First-principles data

r2SCAN+rVV10 predicts that Mg₃SbAs [P3m1, no. 156] has a formation enthalpy of -0.6 eV/atom. DFT-r2SCAN gives CuAu2VTe4 [P-42m] a formation enthalpy of -0.2 eV/atom. r2SCAN+rVV10 gives tetrafluorophosphorane [Fmm2, no. 42] a formation enthalpy of -2.3 eV/atom. r2SCAN+rVV10 predicts that Cs₄Te₃S₃ [P2₁, no. 4] has a formation enthalpy of -1.0 eV/atom. DFT-HSE06 predicts that Ca2ZnSiTe [R3m] (no spin) has a formation enthalpy of -0.9 eV/atom. DFT-r2SCAN gives BaHgGeTe₄ [Ama2, no. 40] a formation enthalpy of -0.7 eV/atom. r2SCAN+rVV10 predicts that LiBa2InTe3 [P63mc] has a formation enthalpy of -1.4 eV/atom. r2SCAN+rVV10 predicts that AgCuCdSiTe₄ [I-4, no. 82] has a formation enthalpy of -0.2 eV/atom.